{"formula": "Al-incorporated HfO₂/SiO₂ on Si(001)", "case": "Si atom (bonded to 4 O at 1.60 to 1.63 Å; 2.4 Å into the amorphous SiO2 from the SiO2/HfO2 interface nearest the channel's upper face) in a stack", "xc": "HSE06", "remark": "one small model of the interface", "ground-state Si partial charge from intrinsic atomic orbitals [e]": 1.83}
{"formula": "reaction TaF₄(NH₂)⁺(g) → TaF₃(NH₂)(g) + F⁺(g)", "xc": "ωB97M-V//ωB97X-D3(BJ)", "remark": "not checked against measurements", "dissociation energy (T = 0 K) [eV]": 13.63}
{"formula": "cyclo[C(CH2CH3)(SiI)CHCHCHCH] adsorbed on Si-terminated CoSi2(111)", "xc": "rev-vdW-DF2", "q_Bader(ads) [e]": -0.95, "adsorption-induced work function change at a coverage of one adsorbate per 1.12 nm² [eV]": -0.54, "largest harmonic frequency of the adsorbed species [cm-1]": 3097}
{"formula": "tetragonal Ti₂N", "sg": "P4₂/mnm, no. 136", "case": "vacancy-assisted Mn migration, on Ti's site, paired with a vacancy of Ti", "xc": "optB86b-vdW on r2SCAN geometries", "m_Mn at the TS [μ_B]": 1.73}
{"formula": "pristine Cu(111)", "case": "ordered monolayer of the phosphonic acid C10H6F17O3P (R-PO(OH)2 → RPO3* + H2, R = 1H,1H,2H,2H-perfluorodecyl), 2.6 molecules per nm², 1 per cell", "xc": "rev-vdW-DF2", "remark": "not checked against measurements", "reaction energy per molecule relative to the uncoated surface and gas-phase molecules (negative = favorable) [eV]": -1.10, "reaction energy per unit area relative to the uncoated surface and gas-phase molecules (negative = favorable) [eV/nm²]": -2.9, "surface work function prior to functionalisation [eV]": 5.08}
{"formula": "α-cristobalite SiO2(101) with 4.9 single silanols per nm²", "case": "reaction O-WCl4* + SiH4 → O-WHCl3* + SiH3Cl (ligand swap with a co-reactant; following O-H* + WCl5 → O-WCl4* + HCl; the grafted W is bonded to one O and one OH of the surface), 1.63 nm² cell", "xc": "RPBE//r2SCAN+rVV10", "remark": "not checked against measurements", "E_ads of the unreacted molecule (negative = bound) [eV]": 0.12, "ΔE_rxn from the separated reactants to the separated products [eV]": -0.32, "reaction energy ΔE, separated reactants → separated products, at the most favorable site found [eV]": 0.02, "ΔE_rxn from the separated reactants to the adsorbed products, prior to desorption [eV]": 0.11, "energy required to desorb the gaseous product [eV]": -0.42}
{"formula": "the gas-phase reaction cyclo[C(CH(CH3)2)CH2CH2CH(CH3)CH2CH] → cyclo[C(CH(CH3)2)CH2CH2CH(CH3)CHCH] + H", "xc": "a collision-limit estimate on PBE0-D3(BJ) with Lindemann falloff", "remark": "not checked against measurements", "log10 of the upper-bound rate coefficient in s⁻¹ (300 °C, 100 Pa N₂ buffer gas)": -13.1}
{"formula": "amorphous Si3N4 with 4.3 NH2 and 4.3 NH per nm²", "case": "reaction N-H* + TaCl5 → N-TaCl4* + HCl, 1.16 nm² cell, gas at 10 Pa", "xc": "transition-state theory on r2SCAN+rVV10", "remark": "not checked against measurements; its edge-sharing tetrahedra may be unusually reactive; one patch of a glass that a learned potential made; the adsorbed by-product has given its proton to another atom; the slab has a lower form", "Arrhenius activation energy for product desorption into the gas phase at 250 °C [eV]": 0.65, "log10(A_des / s⁻¹) for the gaseous product at 250 °C": 16.1, "log10[k_des(product) (s⁻¹)] at 250 °C": 9.8}